compound; symmetry; theory; energy of mixing from CuGe2As3 and CuGe2Sb3 in the Imm2 structure [meV/atom]
CuGe2Sb2As; Cm, No. 8; HSE06; -9.756